Simulation summary

Sc2CS (R3m, #160), -1% biaxial strain in the (0001) plane
functional: PBEsol on HSE06 bands + spin-orbit coupling
electron mobility at 300 K (normal to the strained plane): 237.4 cm²/(V s)

SiC (P4_2/mnm, #136), -0.8% biaxial strain in the (001) plane
functional: PBEsol on HSE06 bands + spin-orbit coupling
remark: doubtful
electron mobility at 300 K (normal to the strained plane): 1279 cm²/(V s)
hole mobility at 300 K (mean over directions): 365.0 cm²/(V s)
hole mobility at 300 K (in the strained plane, on average): 475.7 cm²/(V s)
hole mobility at 300 K (normal to the strained plane): 143.7 cm²/(V s)
measured: SiC (4H): hole mobility 120 cm²/(V s) (298 K, low field, doping below 1e15 cm-3); SiC (6H, P63mc): electron mobility 400 cm²/(V s) (298 K, Hall mobility, n-type, donor concentration 1e16 cm-3)

SnSi3 (R3m, #160), +1.6% biaxial strain in the (0001) plane
functional: PBEsol on HSE06 bands + spin-orbit coupling
electron mobility at 300 K (normal to the strained plane): 142.5 cm²/(V s)

AlBN2 (Pm, #6), +0.75% biaxial strain in the (100) plane
functional: PBEsol on HSE06 bands + spin-orbit coupling
remark: doubtful
electron mobility at 300 K (normal to the strained plane): 89.45 cm²/(V s)